Calculations on interstitial N paired with interstitial O in cubic metallic rhodium [Fm-3m] (108-site supercell, 3.32 Å apart, sharing 1 host neighbour, N beside 6 Rh, O beside 4 Rh) with RPBE on rescaled r²SCAN geometries (remark: not checked against measurements) yield a binding energy of the complex (positive if association is favoured) of -0.154 eV. Calculations on an O atom (bonded to 1 In, 1 Ga and 1 Zn at 1.79 to 2.16 Å) in a-InGaZnO4 (cooling rate 270 K/ps) (defect-free, quenched sample 2) with LAK on r²SCAN geometries (remark: such values missed their lab check; a learned potential made the glass) yield a ¹⁷O NMR quadrupolar coupling parameter C_Q of -3.85 MHz. Calculations on the gas-phase ion-pair formation e⁻ + SiH2(CF3) → SiH(CF3)⁺ + H⁻ + e⁻ with ωB97M-V//ωB97X-D3(BJ) (remark: not checked against measurements) yield an Eth (thermochemical, 0 K) of 11.47 eV. With r²SCAN+rVV10, we obtain for the reaction O-Mo(NtBu)2(NMe2)* + NH3 → O-Mo(NtBu)2(NH2)* + HNMe2 (co-reactant's ligand exchange; following O-H* + Mo(NtBu)2(NMe2)2 → O-Mo(NtBu)2(NMe2)* + HNMe2; the grafted Mo is bonded to one O of the surface) on alpha-cristobalite SiO2 (101) surface, single silanol coverage 4.9 /nm² (1.63 nm² cell) a d(H–N) at the TS (bond formed) of 1.33 angstrom, a d(Mo–N) at the TS (bond formed) of 2.22 angstrom, a TS bond length of the N–H bond that is cleaved of 1.24 angstrom, a TS bond length of the Mo–N bond that is cleaved of 2.19 angstrom and a lower limit of the transition-state imaginary frequency of 1136 cm⁻¹. With vdW-DF2, we obtain for the SiCl4/IrO2(110) adsorption system with a bare substrate (coverage 0.83 per nm², reacted: split into SiCl3 (on Ir and O) and Cl (on Ir), 1 Si-Cl bond opened) (remark: the same calculation in r2SCAN+rVV10 missed its lab check; the thin slab distorts; other products may be lower) a reactive adsorption energy relative to the gas-phase molecule (negative = exothermic) of -3.15 eV. With DFT-HSE06, we obtain for a titanium interstitial defect in germanium-I a d_min(Ti–Ge), q = +2 of 2.57 angstrom and a d_min(Ti–Ge), q = +1 of 2.56 angstrom. With ωB97X-D3(BJ), we obtain for the reaction of TiBr4 with H2O2 to form Ti(OOH)Br3 and HBr in the gas phase a bond length r(Ti–Br) (reactant 1, reacting bond) of 2.30 angstrom, a Mayer's bond order for the reacting titanium-bromine bond in the first-listed reactant of 1.24, a q_Hirshfeld(Ti) in the first reactant of 0.30 e, a R_H–O (reacting bond in reactant 2) of 0.97 angstrom and a Mayer bond order of the second reactant's reacting hydrogen–oxygen bond of 0.98. Calculations on an In atom (bonded to 5 O; 2.85 Å from the defect) at interstitial H (charge -1; as a hydroxyl; nearest metals In at 2.4 Å, In at 2.7 Å, In at 2.7 Å, In at 2.7 Å and In at 2.8 Å) in amorphous oxide of In and Zn in the atomic ratio 5:1 with DFT-r2SCAN (remark: such values missed their lab check, which had only other elements; a learned potential made the glass; it may ionize in a larger cell; metals trap two of the electrons, and in HSE06 such forms are almost never as stable as charge +1) yield a ¹¹⁵In NQCC (C_Q) of 166 MHz and an electric-field-gradient (EFG) asymmetry η of 0.40. Calculations on the aqueous reaction SiHF(SiH3)2 + H2O → SiF(OH)(SiH3)2 + H2 (undissociated molecules at 1 mol/L in pure water, no explicit solvent) with PBE0-D3(BJ)/SMD//B3LYP-D4 (remark: checked against only a few measurements) yield a ΔG_rxn at 25 °C of -67.2 kJ mol⁻¹. Calculations on complex of one Si atom on an W site and one W vacancy in tetragonal pentatungsten trisilicide [I4/mcm] with RPBE (remark: the same calculation in r2SCAN missed its lab check on diffusion in compounds; a lower path may exist) yield an Em in the basal plane of 3.65 eV, a Q⊥c (formation plus migration), stoichiometric crystal at 300 °C of 6.04 eV, an activation energy for basal migration, measured from the lowest-lying metastable configuration on the path of 3.50 eV, a migration barrier along c of 2.89 eV, a defect formation energy plus migration barrier along the c axis, stoichiometric crystal at 300 °C of 5.27 eV and a migration energy along c, referenced to the lowest-energy metastable state on the migration path of 2.74 eV. With LDA on r²SCAN+rVV10 geometries, we obtain for the 180° (21-30) domain wall in wurtzite AlN containing a V_Al–O_N defect complex (an IDB* with a kink every 2½ cells, whose step moves those kinks, charge -2, defect at (0.333, 0.667, 0) and (0.333, 0.667, -0.5) of the non-polar parent's cell, one defect per 82 Å² of wall) (remark: not checked against measurements; the defect partly reverses its neighbours; a well on the path isn't counted; uncorrected for its images' field, which can attract the wall) an overall energy barrier for the domain wall to pass the defect, easier direction of 1.388 eV and a largest overall uphill energy for the domain wall to get past the defect, harder of the two directions of 2.130 eV. With PBEsol + Landauer transport, we obtain for O solute at the (11-21)[1-100] STGB in hcp Ru (interstitial, 4.77 solute atoms per nm²) (remark: the same calculation in r2SCAN missed its lab check on pure metals' clean boundaries; the solute changed the boundary's structure) a ΔγGB (specific resistance change from the clean GB) of 0.336 fΩ m², a RA product of 0.734 fΩ m², a 1 − T̄ (T̄ = mean electron transmission probability) of 53.4 % and a conductance per area from the Landauer formula of 0.7280 ×10¹⁵ S/m². With B2GP-PLYP-D3(BJ)//ωB97X-D3(BJ), we obtain for the electron-induced heterolytic dissociation ZnCl2(OH2) → ZnCl2⁻ + H2O⁺ in the gas phase (remark: not checked against measurements) an Eth (thermochemical, 0 K) of 11.93 eV. With HSE06 ΔSCF on r²SCAN geometries, we obtain for an In atom (neighbours O at 2.05, 2.08, 2.16, 2.17 and 2.28 Å; nearest metal Zn at 3.07 Å; 2.37 Å from the defect) at interstitial H (charge +1; as a hydroxyl; nearest metals In at 2.4 Å, In at 2.7 Å, In at 2.8 Å, In at 2.9 Å and In at 3.3 Å) in amorphous oxide of In and Zn in the atomic ratio 2:1 (remark: not checked against measurements; a learned potential made the glass; without the cell's charged background, about 0.2 eV higher per unit of positive charge) an In 3d core-level binding energy shift relative to the In average in the defect-free film of 0.22 eV. Calculations on ruthenium interstitial in amorphous hydrogenated silicon, 10 at.% hydrogen (charge +1, mean over cells) with DD-PBE0 on r²SCAN geometries (remark: not checked against measurements; a learned potential made the glass; a saddle is unconfirmed; a lower path may be missing; an electronic state is unsure; charge or spin leaves the guest in some cells) yield a migration barrier over 10 Å from the lowest-energy site of 2.16 eV. Calculations on a C atom (in CO; bonded to O, and to 3 Pt of the surface) of the adsorbed product of the step Ru(dmbd)(CO)3 → Ru(dmbd)(CO)2* + CO* (dmbd = 2,3-dimethylbutadiene) on clean Pt(111) surface (coverage 0.94 per nm²) with r²SCAN ΔSCF on r²SCAN+rVV10 geometries (remark: its lab check passed, but had no case like this; the program warned about the relaxation's electronic state; the product may have lower forms) yield a C 1s core-level binding energy (CLBE, Fermi-level reference, aligned to one measured peak) of 285.77 eV. With r²SCAN+rVV10, we obtain for the etch step ClF3(g) → ClF2 (near the surface, with no covalent bond to it) + F (on 1 S), where the ClF2 is held as an anion (ClF3 breaking its Cl-F bond) on monolayer WS2 (1.39 nm² cell) a zero-point vibrational energy (ZPVE) correction to the barrier height from the adsorbed state of -0.04 eV, a ZPE correction to the transition-state energy relative to the separated reactants of -0.03 eV, a zero-point energy correction to the adsorption energy prior to reaction of 0.01 eV and a ΔZPE of reaction, from isolated reactants to product of 0.00 eV. Calculations on SiH3SiH2SiH2* → SiH2SiH2* + SiH3* on Si-terminated TaSi2(10-12) with RPBE//rev-vdW-DF2 yield an activation barrier relative to the adsorbed reactant of 0.31 eV. With detailed balance with unit sticking on r²SCAN+rVV10//rev-vdW-DF2, we obtain for cyclo[C(CH3)CH2CH2CH2CH](ads) on Ir(211) (remark: the same calculation in rev-vdW-DF2 missed its lab check on binding energies) a log10 k_des (s⁻¹) at 200 °C of -9.9, a log10 k_des (s⁻¹) at 300 °C of -5.1 and a log10 k_des (s⁻¹) at 400 °C of -1.7. Calculations on a Zr atom (bonded to 4 Cl, and to Co and 2 Si of the surface) of intact adsorbed ZrCl4 on Si-terminated bare CoSi2(111) surface (outermost trilayer Si-Co-Si) (coverage 0.91 per nm²) with r²SCAN+rVV10 (remark: at best metastable, as a reacted form is lower) yield a shortest Zr–Cl bond of 2.35 angstrom, a longest Zr–Cl bond length of 2.56 angstrom, a Zr–Co bond length to the surface of 2.63 angstrom, a Zr–Si bond length to the surface of 3.01 angstrom and a vertical position with respect to the top non-H surface atom prior to adsorption of 2.2 angstrom. Calculations on the gas-phase dissociative ionization e⁻ + RuEt(CO) → RuEt + CO⁺ + 2 e⁻ with r²SCAN-D4//ωB97X-D3(BJ) (remark: not checked against measurements; a species has a lower, rearranged form) yield an Eth (thermochemical, 0 K) of 16.53 eV. With rev-vdW-DF2, we obtain for adsorbed SiH2Cl on Si-terminated Mo5Si3(110) (remark: some starts fell apart, so it may be short-lived) a net Bader charge of the adsorbate of -0.28 e, a ΔWF on adsorption, 1.01 nm² per adsorbate of 0.21 eV and a highest-frequency harmonic mode of the adsorbate of 2115 cm⁻¹. With CCSD(T)//ωB97X-D3(BJ), we obtain for the gas-phase DI channel e⁻ + FeO(OH) → 2e⁻ + Fe(OH)⁺ + O (remark: not checked against measurements; some of this molecule's thresholds have a large triples correction; a ground state's spin is unsure) an Eth (thermochemical, 0 K) of 12.35 eV. Calculations on the reaction Mo(PhEt)2 → C16H19Mo* + H* (by C-H scission; Mo(PhEt)2 = bis(ethylbenzene)molybdenum) at a full inhibitor layer of acetylacetone (enol) (bound by Hacac → C5H7O2* + ½ H2; 2.7 per nm²), less one molecule per cell, on bare W(110) (1.48 nm² cell) with r²SCAN+rVV10 yield a qB(reacting C, TS) from Bader charge analysis of -0.47 e and a qB(reacting H, TS) from Bader charge analysis of -0.10 e. Calculations on a slab model of the orthorhombic Pca21 HfO2 (101) surface (free-standing, 8 cation layers) (polar axis c, with 1 × (F⁻ added on the positive face and O replaced by F on the negative face) per 36 Å² cell) with r²SCAN+rVV10 (remark: not checked against measurements) yield a deviation of the cation interplanar spacing d_1,2 from its bulk value (planes indexed from the surface with positive polarization charge) of -8.8 %, a deviation of the cation interplanar spacing d_2,3 from its bulk value (planes indexed from the surface with positive polarization charge) of 0.8 %, a deviation of the cation interplanar spacing d_3,4 from its bulk value (planes indexed from the surface with positive polarization charge) of 0.2 %, a deviation of the cation interplanar spacing d_4,5 from its bulk value (planes indexed from the surface with positive polarization charge) of 0.4 %, a deviation of the cation interplanar spacing d_5,6 from its bulk value (planes indexed from the surface with positive polarization charge) of -1.9 % and a deviation of the cation interplanar spacing d_6,7 from its bulk value (planes indexed from the surface with positive polarization charge) of 5.7 %. With r²SCAN+rVV10, we obtain for Co(EtCp)2 adsorbed on bare Cu(111) (coverage 0.67 per nm², intact) a substrate deformation energy E_def,sub of 0.01 eV, an adsorbate contribution to the deformation energy of 0.23 eV, an interaction energy of adsorbate and substrate frozen in their adsorbed geometries of -1.89 eV and a nonlocal dispersion component of E_ads of -0.73 eV. With optB88-vdW//rev-vdW-DF2, we obtain for the decomposition of surface-bound Al(N(CH3)2)(C5H5) into adsorbed Al(N(CH3)2) and cyclopentadienyl fragments on the (110) face of CoAl terminated by aluminum and cobalt (remark: this method puts whole depositions too far uphill) a ΔrE for separately adsorbed species of 0.05 eV. Calculations on interstitial Pd in monoclinic ZrO2 [P21/c] (in the lowest form on its migration path) with DFT-HSE06 (remark: not checked against measurements) yield a P_min (q = 0), lowest principal value of the elastic dipole tensor Pij (P > 0 for expansion) of 7.6 eV, an intermediate eigenvalue of the elastic dipole tensor in charge state 0 (positive for lattice expansion) of 11.4 eV and a largest principal value of the elastic dipole tensor in charge state 0 (positive for lattice expansion) of 16.6 eV. With r²SCAN+rVV10, we obtain for the reaction PH2C(CH3)3(g) → PHC(CH3)3* + H* (dissociative adsorption; PHC(CH3)3 goes to the Ga atom and H to the As atom) at a threefold atom at the trench's edge and the dimer atom that it bears (bare Ga and bare As) on bare GaAs(001)-β2(2×4) (2.55 nm² cell) (remark: not checked against measurements) an adsorption energy before reaction (negative if bound) of -1.38 eV and an overall reaction energy, from the separated reactants to the product of -0.70 eV. With rev-vdW-DF2//r²SCAN+rVV10, we obtain for a neutral P atom on Ge's site in clean Ge(001)-2×1, strained by −3.0% in its plane (1.20 nm² cell) (remark: r2SCAN+rVV10 missed its lab check) a segregation energy from the ninth to the top atomic layer, negative if favourable of -1.12 eV, a second-layer (first subsurface layer) segregation energy, referenced to the ninth layer, negative if favourable of -0.48 eV, a ΔE_seg (L9 → L3, trough site between dimer rows), <0 favourable of -0.12 eV, a segregation energy from layer 9 to layer 3 (beneath a dimer row), negative if favorable of -0.53 eV, a ΔE_seg (L9 → L4, trough site between dimer rows), <0 favourable of -0.13 eV and an E_seg, 9th → 4th layer, under a dimer row (negative if favorable) of -0.42 eV. Calculations on an H atom (neighbours Zn at 1.76 Å (which has 4 O), Zn at 1.89 Å (4 O); nearest O at 2.27 and 2.30 Å) with the most spin in its sphere at interstitial H (charge 0; as H on metal; nearest metals Zn at 1.8 Å, Zn at 1.9 Å, Ga at 2.5 Å, Ga at 3.2 Å and Zn at 3.5 Å) in amorphous Ga-Zn oxide (Ga:Zn = 1:1) with DFT-r2SCAN (remark: a learned potential made the glass; the structure isn't a minimum in HSE06; this form is never the stable one in HSE06) yield an A_iso(¹H) of 814 MHz, a ¹H A-tensor principal value (smallest by absolute value) of 811 MHz, a ¹H hyperfine interaction along the principal axis of second-strongest coupling of 814 MHz and an A_max(¹H) (hyperfine principal value of largest magnitude) of 816 MHz. With RPBE on r²SCAN+rVV10 geometries, we obtain for a shorted Hf0.5Zr0.5O2-based FeCAP (Pca21 phase, (001) orientation) with Rh(001) electrodes (8 cation planes thick, ordered alloy, fcc Rh strained to fit the film, abrupt single-domain model, polarization counted from cubic fluorite) (remark: the same calculation in HSE06 missed its lab check; the electrode is strained by up to 6.2%; an electrode reconstructed) an electron injection barrier at the electrode from which the polarization points away of 2.03 eV, a φBn at the interface where P points from the film into the electrode of 2.40 eV, a hole injection barrier at the electrode from which the polarization points away of 2.12 eV and a hole Schottky barrier height with polarization pointing toward the interface of 1.76 eV.